Simulation summary

Within r2SCAN with spin-orbit coupling, chalcopyrite InLiSe2 is found to have a split-off energy Δ0 at the VBM in r²SCAN of 0.379 eV, a r²SCAN spin-splitting energy ΔE at the VBM of 0.000 meV, a coefficient of the k-linear term in the valence-band-edge spin splitting calculated with r2SCAN of 0.08 eV Å, a relative weight of the Rashba component in the r2SCAN valence-band-edge spin texture of 0.00 % and a r²SCAN VB-edge uniaxial spin fraction of 50 %.